hybrid DFT (HSE06) gives C3Nb2Ta (space group P-62c, No. 190) (remark: doubtful: the cell and its end members may not have kept one structure) a TaC–NbC mixing energy (P-62m endmembers as reference) of -15.09 meV per atom.
DFT (r2SCAN) predicts that C6NbTa5 (space group P-62m, No. 189) (remark: doubtful: the cell and its end members may not have kept one structure) has a TaC–NbC mixing energy (P-62m endmembers as reference) of -15.52 meV per atom.